crystal; system; functional; remark; ¹⁷O C_Q [MHz]
InGaZnO4 (amorphous, quench rate = 3 K/ps); "O atom (bonded to 1 In, 1 Ga and 2 Zn; 3.22 Å from the defect) at an O vacancy holding one H (charge +1; as H on metal; the missing O was bonded to 1 In, 1 Ga and 2 Zn; nearest metals Zn at 1.8 Å, In at 2.2 Å, Zn at 2.3 Å, Zn at 3.0 Å and Ga at 3.1 Å)"; LAK on r²SCAN geometries; "such values missed their lab check; a learned potential made the glass"; 2.22